ωB97M-V with measured sublimation enthalpies run on reaction Rh(EtCp)(cod)(g) + 9/4 (CH3)3CNH2(g) → Rh(s) + 87/8 C2H4(g) + 9/4 HCN(g), cod: 1,5-cyclooctadiene (remark: this method missed its lab check) finished: reaction enthalpy at 298 K = 10.31 eV